When Cl substituting for Se in GeSb2SeTe3 (space group R3m) (under -1.5% of biaxial strain in the (0001) plane (on the ordered crystal's own axes), 1 in 4) is calculated with DFT-r2SCAN (remark: doubtful: it includes the strain energy of another functional's geometry), the substitution energy is -0.1 eV.
When HfZrGe2O8 (space group I-4) is calculated with DFT-HSE06, the theoretical band gap is 5.6 eV.
We ran DFT-r2SCAN on monoclinic PbSrTl2I6 (space group C2/m, monoclinic) and found that its volume is 43 Å³ per atom.
We ran r²SCAN+rVV10 on hexagonal Zn4AuY (space group P6/mmm, hexagonal) and found that its theoretical band gap is 0.0 eV.